Simulation summary

We ran r2SCAN on the V(As)-Be(Ga) associate in CuAu-type GaInAs₂ (q = +2, mostly random alloy modeled by alternating In/Ga (001) layers) (remark: such values missed their lab check; one k-point can split like atoms by about 0.3 eV) and found that its initial-state As 3d binding-energy shift from the perfect crystal (mean over 2 atoms 2.8 Å from the defect's centre) is 0.18 eV, its initial-state As 3d binding-energy shift from the perfect crystal (one atom 2.9 Å from the defect's centre) is 0.11 eV, its initial-state As 3d binding-energy shift from the perfect crystal (mean over 2 atoms 4.4 Å from the defect's centre, the lower in value of 2 sorts there) is 0.55 eV, its initial-state As 3d binding-energy shift from the perfect crystal (mean over 2 atoms 4.4 Å from the defect's centre, the higher in value of 2 sorts there) is 0.60 eV and its initial-state As 3d binding-energy shift from the perfect crystal (mean over 2 atoms 5.7 Å from the defect's centre) is 0.55 eV. We ran RPBE on diffusive transport of nitrogen in the bulk of ruthenium (remark: the same calculation in r2SCAN missed its lab check) and found that its migration barrier of the interstitial N is 0.88 eV.